With B3LYP-D4/C-PCM, we obtain for the intermediate in the aqueous oxidation of the Ga-As bond of Ga(OH)2(H2O)-AsH2 (a cluster model of GaAs) by H2O2 (3 further explicit waters, etchant at 1 mol/L, multistep oxidation; at this point: with the bond whole and a new group other than water on the metal) a Ga–As_LG distance (LG: leaving group) of 2.421 Å.